{"formula": "cubic InRhNiNb", "sg": "F-43m", "xc": "DFT (r2SCAN)", "interband ε2 (3 eV)": 25, "interband ε2 (5 eV)": 9.8}